* rhombohedral CdHgZn2S4 [R3m]: PBEsol ΔEf -0.57 eV atom⁻¹
* alpha-AgF2 [Pbca]: rev-vdW-DF2 ΔEf -1.20 eV atom⁻¹ [experiment: formation enthalpy = -1.261 eV/atom (298 K)]
* CdZnNbVO7 [P1]: AM05 ΔEf -2.06 eV atom⁻¹
* rhombohedral MgCdIn3AlO8 [R3m]: MACE-MPA-0 (machine-learned potential) ΔEf -2.03 eV atom⁻¹
* orthorhombic Cr8CN3 [C222]: PBE ΔEf -0.32 eV atom⁻¹
* orthorhombic GeSiO4 [C2221]: PBE+D3 (remark: doubtful: it includes the strain energy of another functional's geometry) ΔEf -2.03 eV atom⁻¹
* orthorhombic AlIn2Ga3Sb6 [C222]: SevenNet-0 (machine-learned potential) ΔEf 0.04 eV atom⁻¹
* orthorhombic Rh2Co2NiPtAl6 [Imm2]: r2SCAN (remark: doubtful: it includes the strain energy of another functional's geometry) ΔEf -0.85 eV atom⁻¹
* trigonal PtAsBr [P3m1]: PBE+D3(BJ) ΔEf -0.33 eV atom⁻¹
* orthorhombic Ga4P3As [Amm2]: PET-MAD-S 1.6+D3(BJ) (machine-learned potential) ΔEf -0.49 eV atom⁻¹
* orthorhombic PtNiSi2 [Pmn21]: PBE (remark: doubtful: it includes the strain energy of another functional's geometry) ΔEf -0.54 eV atom⁻¹
* orthorhombic Mg3Zn2O5 [Immm]: SevenNet-0+D3(BJ) (machine-learned potential) ΔEf -2.28 eV atom⁻¹